DFT results

amorphous In-Zn-O with In:Zn = 1:3, O atom (bonded to 1 In and 3 Zn at 1.95 to 2.15 Å), no defects, quench #2 by HSE06 on r2SCAN geometries (remark: such values missed their lab check; a learned potential made the glass) → ¹⁷O NMR quadrupolar coupling parameter C_Q 2.98 MHz
the Σ43 (761)[-111] symmetric tilt grain boundary in fcc Rh by r²SCAN (remark: a lower structure may exist; may depend on the cell's size) → largest interstitial void radius, measured to the nearest nucleus 2.06 Å
layered hexagonal (held flat) AlN with Er on 41.7% of the cation sites, stress-free, one quasi-random Al28Er20N48 cell by PBEsol (remark: not checked against measurements) → lattice constant a 3.580 Å, unit-cell edge c 4.547 Å
gaseous IrO2F2, name: difluorodioxoiridium by ωB97X-D3(BJ) → oxygen–iridium–oxygen angle 114 degrees
amorphous In-Ga-Zn-O (In:Ga:Zn = 2:2:1), O atom (bonded to 1 In and 2 Ga; 3.85 Å from the defect) at interstitial H (charge +1; as a hydroxyl; nearest metals Ga at 2.2 Å, Ga at 2.5 Å, Ga at 2.7 Å, In at 2.8 Å and Ga at 3.3 Å) by r²SCAN (remark: not checked against measurements; a learned potential made the glass; without the cell's charged background, about 0.2 eV higher per unit of positive charge; with the core hole its sign may differ) → initial-state O 1s binding energy relative to the average for oxygen in the defect-free film 0.18 eV, defect-induced initial-state shift in the O 1s binding energy of the same atom 0.31 eV
WO2Cl2 [Pmc21, no. 26] by RPBE//rev-vdW-DF2 (remark: not checked against measurements; has imaginary modes) → harmonic ΔGf(200 °C) with respect to W(s), O2(g, 1 bar) and Cl2(g, 1 bar) -1.206 eV per atom, harmonic ΔGf(300 °C) with respect to W(s), O2(g, 1 bar) and Cl2(g, 1 bar) -1.141 eV per atom, harmonic ΔGf(400 °C) with respect to W(s), O2(g, 1 bar) and Cl2(g, 1 bar) -1.076 eV per atom
one F atom replacing one O atom in amorphous In-Zn oxide (In:Zn atomic ratio 1:5), oxygen position formerly bound to one zinc (1.98 Å) and two indium atoms (2.09, 2.10 Å) by HISS (remark: a learned potential made the glass; not checked against measurements; one site in one model; includes a lasting rearrangement of the glass) → (-/+) level's depth below the conduction band minimum -0.23 eV
a free-standing (-201) film of 6 cation layers cut from β (C2/m) Ga2O3, indexed on a 12.2 × 3.0 × 5.8 Å cell, 2×1 cell, with 6 H2O taken up on each face per 45 Å² cell by LDA on r2SCAN+rVV10 geometries (remark: not checked against measurements) → energy relative to the bulk β (C2/m) phase and free H2O at 0 K -412.5 meV per cation
adsorbed AlCl on the (0001) surface of ruthenium, simulation cell of 1.02 nm² in the surface plane by rev-vdW-DF2 (remark: at best metastable in rev-vdW-DF2) → Φ(θ = 11.8 nm⁻²) 5.38 eV, average Bader charge per adsorbate at a coverage of 11.8 nm⁻² 1.05 e
fluorinated monoclinic ZrO2(001), with 7.5 bridging F per nm², recoil ejection of O from the surface, single trajectory, O bonded to 2 Zr atoms of the slab and 0.22 Å lower than the highest atom, given 10.43 eV of kinetic energy along the outward normal, 1.07 nm² supercell, T = 0 K by r2SCAN molecular dynamics → magnetisation integrated within the O's atomic spheres at t = 4.94 fs 0.00 μ_B, magnetisation integrated within the O's atomic spheres at t = 10.75 fs 0.00 μ_B, magnetisation integrated within the O's atomic spheres at t = 16.94 fs 0.93 μ_B, magnetisation integrated within the O's atomic spheres at t = 25.94 fs 1.05 μ_B, magnetisation integrated within the O's atomic spheres at t = 36.87 fs 1.19 μ_B, magnetisation integrated within the O's atomic spheres at t = 49.99 fs 1.29 μ_B
W(100) without adsorbates, one impact of a neutral 15 eV He atom, θ = 0° from the surface normal, impact parameter b = 0.70 Å (W, top layer) and 1.57 Å (W, depth 1.5 Å), T_slab = 0 K, depth = 0 at the topmost host atom, negative above by r2SCAN molecular dynamics (remark: one trajectory, not a mean) → depth of the impinging particle after 16.6 fs of simulation time -0.85 Å, depth of the impinging particle after 24.4 fs of simulation time -1.26 Å, depth of the impinging particle after 32 fs of simulation time -1.86 Å, depth of the impinging particle after 42 fs of simulation time -2.77 Å, depth of the impinging particle after 49.4 fs of simulation time -3.49 Å
a free-standing (001) film of 6 cation layers cut from polar orthorhombic (Pca21) HfO2, polar axis c, with 2 × (OH⁻ added on the positive face and H⁺ added on the negative face) per 26 Å² cell, faces named by its polarization as cut by r2SCAN+rVV10 (remark: not checked against measurements; the film left that phase as it relaxed, and what it became depends on the search) → cation interlayer relaxation Δd_1,2 vs. bulk (counted from the P+ surface) 2.3 %, cation interlayer relaxation Δd_2,3 vs. bulk (counted from the P+ surface) 3.0 %, cation interlayer relaxation Δd_3,4 vs. bulk (counted from the P+ surface) 3.0 %, cation interlayer relaxation Δd_4,5 vs. bulk (counted from the P+ surface) 3.0 %, cation interlayer relaxation Δd_5,6 vs. bulk (counted from the P+ surface) 2.4 %